First-principles data

Q: What does Boltzmann transport at a constant relaxation time (r²SCAN's bands fitted to HSE06's, with spin-orbit coupling) give for marcasite-type RuTe2?
A: The conductivity mass with 10²¹ holes per cm³ at 600 K is 0.80 mₑ, the Seebeck coefficient with 10²¹ holes per cm³ at 600 K from the bands alone is 53 μV/K, the ratio of the best axis's peak power factor with electrons at 600 K to the worst axis's at that doping is 1.5, the ratio of the best axis's peak power factor with holes at 600 K to the worst axis's at that doping is 1.6, the complexity factor with 10²¹ electrons per cm³ at 600 K is 7.6 and the complexity factor with 10²¹ holes per cm³ at 600 K is 1.2.

Q: What does Boltzmann transport at a constant relaxation time (r²SCAN's bands fitted to HSE06's, with spin-orbit coupling) give for FeAs2 in Pnnm?
A: The conductivity mass with 10²¹ holes per cm³ at 600 K is 0.77 mₑ, the Seebeck coefficient with 10²¹ holes per cm³ at 600 K from the bands alone is 121 μV/K, the ratio of the best axis's peak power factor with electrons at 600 K to the worst axis's at that doping is 5.6, the ratio of the best axis's peak power factor with holes at 600 K to the worst axis's at that doping is 1.7, the complexity factor with 10²¹ electrons per cm³ at 600 K is 2.8 and the complexity factor with 10²¹ holes per cm³ at 600 K is 5.1.

Q: What does Boltzmann transport at a constant relaxation time (r²SCAN's bands fitted to HSE06's, with spin-orbit coupling) give for pyrite-type PtP2 in Pa-3?
A: The conductivity mass with 10²¹ holes per cm³ at 600 K is 0.31 mₑ, the Seebeck coefficient with 10²¹ holes per cm³ at 600 K from the bands alone is 80 μV/K, the ratio of the best axis's peak power factor with electrons at 600 K to the worst axis's at that doping is 1.0, the ratio of the best axis's peak power factor with holes at 600 K to the worst axis's at that doping is 1.0, the complexity factor with 10²¹ electrons per cm³ at 600 K is 4.7 and the complexity factor with 10²¹ holes per cm³ at 600 K is 9.6.